Task: estimate the DFT (PBE) result for yttrium scandium gallium nitride (YScGaN3) in P3m1.
Answer: formation energy -1.13 eV/atom

Task: estimate the RPBE result for Ta2NbCo9 intermetallic in P-3m1 (remark: doubtful: it includes the strain energy of another functional's geometry).
Answer: formation energy -0.15 eV/atom

Q: What does RPBE give for BiSSbTe2 in Cm (remark: doubtful: it includes the strain energy of another functional's geometry)?
A: The formation energy is -0.14 eV/atom.

Task: estimate the SevenNet-l3i5 (machine-learned potential) result for TaNbS5 in I4mm (remark: doubtful: it relaxed to a cell whose proportions differ from the given one's by over 8%).
Answer: formation energy -0.52 eV/atom

Q: What does r2SCAN meta-GGA give for AuCl6Cs2Sb in P4/mmm?
A: The formation energy is -1.35 eV/atom.

Q: What does DFT (PBEsol) give for scandium aluminum nitride (Sc3AlN4) in R-3m?
A: The formation energy is -1.87 eV/atom.

Q: What does LAK give for AgCu2Sn in R3m (remark: doubtful: it includes the strain energy of another functional's geometry)?
A: The formation energy is 0.20 eV/atom.

Task: estimate the r2SCAN meta-GGA result for HfNbO8VW in Pmmm (remark: doubtful: it includes the strain energy of another functional's geometry).
Answer: formation energy -2.73 eV/atom